r²SCAN+U predicts that SrCu3Sn4O12 (Im-3) has a maximum atomic magnetic moment μ_max of 0.70 μ_B, a volume magnetization μ0M of 0.15 T and a FM stabilisation energy against the most favourable competing order of 1 meV per magnetic atom.
DFT (r2SCAN) predicts that Fe5 Ga2 Si1 (Pmmn, No. 59) has a total magnetic moment per atom of 0.00 Bohr magnetons per atom.
DFT (r2SCAN) gives Ge1 Mo2 Ni3 (P63/mmc, No. 194) (remark: the magnetic order is undecided) a maximum atomic magnetic moment μ_max of 0.48 μ_B, a volume magnetization μ0M of 0.00 T, a magnitude of the spin polarisation of the Fermi-level density of states of 0.00 % and a FM stabilisation energy against the most favourable competing order of -2 meV per magnetic atom.
PBEsol+DMFT at 600 K with a fixed double counting, paramagnetic gives C1 S1 Ti3 (Cmcm, No. 63) a DMFT bandgap Eg in the PM phase of 0.0 eV, a DMFT mass enhancement of 1.16, a coefficient of the T-linear electronic heat capacity per formula unit in DMFT of 6.5 mJ/(mol K²), a maximum root-mean-square z component of the instantaneous local moment in DMFT of 1.61 μ_B and a largest PM-state long-lived site magnetic moment along one axis calculated with DMFT of 0.09 μ_B.
DFT (r2SCAN) predicts that Cs2 F6 Rb1 Sc1 (Fm-3m, No. 225) has a mass density of 4.12 g cm⁻³ and an E_coh of 4.71 eV per atom.
DFT (r2SCAN) predicts that C1 Ga2 Ti6 (Fm-3m, No. 225) has a mass density of 5.34 g cm⁻³, a formation energy ΔEcp relative to the most competing phases of 65 meV/atom, an E_coh of 5.11 eV per atom and an electronic DOS g(EF) of 0.92 per eV per atom.
DFT (r2SCAN) gives Cd1 O6 Sb2 (P-31m, No. 162) a shear modulus G of 54 GPa and a Young's modulus of 143 GPa.
DFT (r2SCAN) predicts that F1 O3 Ti1 Y1 (C2/m, No. 12) has a formation energy from the elements of -3.75 eV per atom.